zinc-blende aluminium arsenide (F-43m) / AFQMC on cohesion (with the RPA's size correction) / cohesive energy from auxiliary-field quantum Monte Carlo 3.90 eV/atom / proportion of the cohesion energy arising from correlation effects 40.5 % [experiment: cohesive energy = 3.78 eV per atom (bulk 3D crystal)]
RuSi4P4 (P1) / AFQMC on cohesion (with the RPA's size correction) / cohesive energy from auxiliary-field quantum Monte Carlo 4.84 eV/atom / proportion of the cohesion energy arising from correlation effects 54 %
zircon-type scandium(III) phosphate / AFQMC on cohesion (with the RPA's size correction) / cohesive energy from auxiliary-field quantum Monte Carlo 6.279 eV/atom / proportion of the cohesion energy arising from correlation effects 34 %
SrBe2N2 (I4/mcm) / AFQMC on cohesion (with the RPA's size correction) / cohesive energy from auxiliary-field quantum Monte Carlo 4.905 eV/atom / proportion of the cohesion energy arising from correlation effects 34 %
Ba2NF (R-3m) / AFQMC on cohesion (with the RPA's size correction) / cohesive energy from auxiliary-field quantum Monte Carlo 4.273 eV/atom / proportion of the cohesion energy arising from correlation effects 45 %
rock-salt barium monotelluride / AFQMC on cohesion (with the RPA's size correction) / cohesive energy from auxiliary-field quantum Monte Carlo 4.232 eV/atom / proportion of the cohesion energy arising from correlation effects 28 % [experiment: cohesive energy = 707 kJ/mol (heats of formation)]
Zr3GeO8 (I-42m) / AFQMC on cohesion (with the RPA's size correction) / cohesive energy from auxiliary-field quantum Monte Carlo 7.017 eV/atom / proportion of the cohesion energy arising from correlation effects 33 %
Ba2Ca(PO4)2 (C2/m) / AFQMC on cohesion (with the RPA's size correction) / cohesive energy from auxiliary-field quantum Monte Carlo 5.76 eV/atom / proportion of the cohesion energy arising from correlation effects 34 %
Cs2SiCl6 (Fm-3m) / AFQMC on cohesion (with the RPA's size correction) / cohesive energy from auxiliary-field quantum Monte Carlo 3.47 eV/atom / proportion of the cohesion energy arising from correlation effects 34.4 %
BaAl2Sb2O7 (R32) / AFQMC on cohesion (with the RPA's size correction) / cohesive energy from auxiliary-field quantum Monte Carlo 5.38 eV/atom / proportion of the cohesion energy arising from correlation effects 36.8 %
RaSrNI (R-3m) / AFQMC on cohesion (with the RPA's size correction) / cohesive energy from auxiliary-field quantum Monte Carlo 3.542 eV/atom / proportion of the cohesion energy arising from correlation effects 50 %
rhombohedral tetraaluminium tricarbide / AFQMC on cohesion (with the RPA's size correction) / cohesive energy from auxiliary-field quantum Monte Carlo 5.51 eV/atom / proportion of the cohesion energy arising from correlation effects 32 %